Simulation summary

compound & space group & case & functional & result \\
\hline
AsLa4 & Pm-3m, cubic & - & SevenNet-0 (machine-learned potential) & lowest zone-centre optic mode frequency (negative when imaginary) 21.23 1/cm \\
AlFe2Pd2 & R-3m, rhombohedral & - & PET-OMat-S (machine-learned potential) & lowest zone-centre optic mode frequency (negative when imaginary) 146.3 1/cm \\
AgCoS2 & C2/m, monoclinic & - & DFT (r2SCAN) & E_form -0.43 eV per atom \\
NiO3Si & R-3, rhombohedral & -2.25% strain applied along the [0001] axis & SCAN & largest local magnetic moment (spin contribution) 1.683 μ_B \\